α-bismuth tetratitanate by DD-r2SCANH with spin-orbit coupling -> bandgap difference (lowest direct − fundamental, DD-r2SCANH) 0.38 eV
In<sub>2</sub>CdGeN<sub>4</sub> in #82 by DD-r2SCANH with spin-orbit coupling -> bandgap difference (lowest direct − fundamental, DD-r2SCANH) 0.00 eV
lead metaniobate (PbNb<sub>2</sub>O<sub>6</sub>) in #147 by DD-r2SCANH with spin-orbit coupling -> bandgap difference (lowest direct − fundamental, DD-r2SCANH) 0.22 eV
BiNa<sub>3</sub>Se<sub>3</sub> in #217 by DD-r2SCANH with spin-orbit coupling -> bandgap difference (lowest direct − fundamental, DD-r2SCANH) 0.00 eV
AlCaB<sub>3</sub>O<sub>7</sub> in #7 by DD-r2SCANH -> bandgap difference (lowest direct − fundamental, DD-r2SCANH) 0.29 eV
Pb<sub>2</sub>GeS<sub>4</sub> in #4 by DD-r2SCANH with spin-orbit coupling -> bandgap difference (lowest direct − fundamental, DD-r2SCANH) 0.21 eV
ZrSn2O6 in Cmmm by DD-r2SCANH with spin-orbit coupling -> bandgap difference (lowest direct − fundamental, DD-r2SCANH) 0.00 eV
Al<sub>2</sub>MgSiN<sub>4</sub> in #4 by DD-r2SCANH -> bandgap difference (lowest direct − fundamental, DD-r2SCANH) 0.22 eV
AlAsO4 in P3221 by DD-r2SCANH with spin-orbit coupling -> bandgap difference (lowest direct − fundamental, DD-r2SCANH) 0.08 eV
ordered K<sub>0.5</sub>Na<sub>0.5</sub>Cu<sub>3</sub>S<sub>2</sub> in #164 by DD-r2SCANH with spin-orbit coupling -> bandgap difference (lowest direct − fundamental, DD-r2SCANH) 0.00 eV
Al<sub>5</sub>BeC<sub>2</sub>N<sub>3</sub> in #160 by DD-r2SCANH -> bandgap difference (lowest direct − fundamental, DD-r2SCANH) 0.71 eV
AuLiGe<sub>2</sub>Cl<sub>6</sub> in #205 by DD-r2SCANH with spin-orbit coupling -> bandgap difference (lowest direct − fundamental, DD-r2SCANH) 0.00 eV
zinc-blende gallium nitride in #216 by DD-r2SCANH with spin-orbit coupling -> bandgap difference (lowest direct − fundamental, DD-r2SCANH) 0.00 eV
ordered Mg<sub>0.5</sub>Zn<sub>0.5</sub>SiAs<sub>2</sub> in #82 by DD-r2SCANH with spin-orbit coupling -> bandgap difference (lowest direct − fundamental, DD-r2SCANH) 0.00 eV
KHgSbTe3 in P21/c by DD-r2SCANH with spin-orbit coupling -> bandgap difference (lowest direct − fundamental, DD-r2SCANH) 0.11 eV
cesium metavanadate (CsVO<sub>3</sub>) in #57 by DD-r2SCANH with spin-orbit coupling -> bandgap difference (lowest direct − fundamental, DD-r2SCANH) 0.03 eV